First-principles data

[HSE] VSnS₃Se (space group Ima2, no. 46), chlorine substitutional on selenium, 25% Cl: M_tot per cell = 5 μB, maximum local spin moment = 1.757 μB
[PBEsol+U] Mg5MnS6 (space group C2/m), neutral F interstitial, 36-atom cell: M_tot per cell = 14 μB, maximum local spin moment = 4.551 μB
[r²SCAN] MnPd₁₄Ga (space group P4/mmm, no. 123), neutral vacancy on the palladium sublattice (site 5 of 5), 32-atom cell (remark: doubtful): M_tot per cell = 12.51 μB
[r²SCAN] NaAlSe₂ (space group C2/m, no. 12), neutral antisite selenium on the sodium sublattice, 48-atom cell: M_tot per cell = 1 μB, maximum local spin moment = 0.391 μB